Computed values

Compound  System  Method  Remark  Bond dissociation energy at 0 K [eV]
the gas-phase dissociation GaHMe → GaMe + H  -  r2SCAN-D4//ωB97X-D3(BJ)  not checked against measurements  1.75
the gas-phase dissociation Ir(acac)2 → Ir(acac) + acac  acac: acetylacetonato  B2GP-PLYP-D3(BJ)//ωB97X-D3(BJ)  not checked against measurements  5.14
gas-phase dissociation Zr(CF3)(OMe)3 → Zr(CF3)(OMe)2 + OCH3  -  B2GP-PLYP-D3(BJ)//ωB97X-D3(BJ)  not checked against measurements  5.05
unimolecular decomposition of O3(g) to O2(g) and O(g)  parent molecule: ozone  B2GP-PLYP-D3(BJ)//ωB97X-D3(BJ)  not checked against measurements  0.16
gas-phase dissociation MoMeCl5 → MoMeCl4 + Cl  -  B2GP-PLYP-D3(BJ)//ωB97X-D3(BJ)  not checked against measurements  1.55
the gas-phase dissociation Zr(MeCp)Me → ZrMe + MeCp  -  ωB97M-V//ωB97X-D3(BJ)  not checked against measurements; a ground state's spin is unsure  4.43
gas-phase dissociation PH2(tBu) → PH2 + tBu  -  CCSD(T)//ωB97X-D3(BJ)  not checked against measurements  2.81
gas-phase dissociation MoO2Cl(NMe2) → MoOCl(NMe2) + O  -  r2SCAN-D4//ωB97X-D3(BJ)  not checked against measurements; a ground state's spin is unsure  6.84
gas-phase dissociation TiCl3(NEtMe) → TiCl2(NEtMe) + Cl  -  ωB97M-V//ωB97X-D3(BJ)  not checked against measurements  3.97
the gas-phase dissociation P(OH) → P + OH  -  PBE0-D3(BJ)//ωB97X-D3(BJ)  not checked against measurements  3.76
gas-phase dissociation AlH2(NHMe) → AlH(NHMe) + H  -  B2GP-PLYP-D3(BJ)//ωB97X-D3(BJ)  not checked against measurements  3.57
unimolecular decomposition of Zr(O)H2(g) to Zr(O)H(g) and H(g)  -  CCSD(T)//ωB97X-D3(BJ)  not checked against measurements; some of this molecule's thresholds have a large triples correction  2.99
unimolecular decomposition of SiHBrI(g) to SiHI(g) and Br(g)  -  B2GP-PLYP-D3(BJ)//ωB97X-D3(BJ)  not checked against measurements  2.68
cleavage of the Al(OAc)–OAc bond in gas-phase Al(OAc)2  -  ωB97M-V//ωB97X-D3(BJ)  not checked against measurements  3.72
gas-phase dissociation GeMe3(CH2Ph) → GeMe3 + CH2Ph  -  PBE0-D3(BJ)//ωB97X-D3(BJ)  not checked against measurements  2.87
cleavage of the GaH(NH2)–NH2 bond in gas-phase GaH(NH2)2  -  B2GP-PLYP-D3(BJ)//ωB97X-D3(BJ)  not checked against measurements  3.88
cleavage of the MoCl4–NH2 bond in gas-phase MoCl4(NH2)  -  ωB97M-V//ωB97X-D3(BJ)  not checked against measurements  2.04
the gas-phase dissociation TaOBr → TaO + Br  -  B2GP-PLYP-D3(BJ)//ωB97X-D3(BJ)  not checked against measurements; a ground state's spin is unsure  3.72
gas-phase dissociation n-C3F7I → CF3CF2CFI + F  parent molecule: heptafluoro-1-iodopropane  B2GP-PLYP-D3(BJ)//ωB97X-D3(BJ)  not checked against measurements  4.70
the gas-phase dissociation Si(SiCl3)Cl → Si(SiCl3) + Cl  -  PBE0-D3(BJ)//ωB97X-D3(BJ)  not checked against measurements  4.10
the gas-phase dissociation MoO2Cl → MoO2 + Cl  -  CCSD(T)//ωB97X-D3(BJ)  not checked against measurements; some of this molecule's thresholds have a large triples correction  4.60
the gas-phase dissociation Al(MeCp)Me → AlMe + MeCp  -  CCSD(T)//ωB97X-D3(BJ)  not checked against measurements  1.91
unimolecular decomposition of SeH(SH)(g) to Se(SH)(g) and H(g)  -  B2GP-PLYP-D3(BJ)//ωB97X-D3(BJ)  not checked against measurements  2.74
unimolecular decomposition of AsH2(NH2)(g) to AsH(NH2)(g) and H(g)  -  PBE0-D3(BJ)//ωB97X-D3(BJ)  not checked against measurements  2.78